Sr4Co6O13 (No. 42)
functional: PBE+U
calculated E_g sampled on the k-grid (possibly larger than the full-zone gap, set to 0 when less than 0.1 eV): 1.19 eV

Ba4La2Fe7O15 (No. 65)
functional: PBE+U
calculated E_g sampled on the k-grid (possibly larger than the full-zone gap, set to 0 when less than 0.1 eV): 0.00 eV